DFT results

formula, space group, case, functional, vacuum work function [eV]
Y5ZrN6, "C2/m, No. 12", "(010) surface plane, 15.3 Å film", HSE06 hybrid DFT, 2.49
Sc2Sb, "P4/nmm, No. 129", "(101) surface plane, 11.0 Å film", HISS+SOC, 2.75
LaIrAl2, "Cmcm, No. 63", "(001) surface plane, 7.3 Å film", r2SCAN meta-GGA, 3.79
Rh2NiSn, "Fm-3m, No. 225", "(110) surface plane, 6.5 Å film", r2SCAN meta-GGA, 4.53
TiNi4Al5, P4/mmm, "(101) surface, 11.2 Å film", DFT-LDA, 4.59
TiV5, -, "slab model of the (110) surface, about 14 Å thick ({211} on the underlying cubic axes)", DFT (PBEsol), 3.94
Y3CuAl3Si2, P-62m, "(10-10) surface, 11.9 Å film", DFT (PBEsol), 3.01
MgPdAuZn, "F-43m, No. 216", "(110) surface plane, 13.3 Å film", HSEsol, 4.39